Computed values

Cs3LuH6 in C2/m by HSE06 → magnetic moment 0.00 μ_B/atom
Ag2ZnF4 in Fd-3m by r2SCAN → V/N 15.2 Å3/atom
KW4N6 in P-6m2 by r²SCAN, with faces that a learned potential relaxed and DFT didn't → nanoparticle formation energy ΔEf at a size of 5 nm, using slab models relaxed only with a machine-learned interatomic potential -0.379 eV per atom
TiNb3Al8 in P4/mmm, interstitial H by r2SCAN → E_bind (single H interstitial) -0.01 eV, effective volume of one added hydrogen atom 1.2 Å3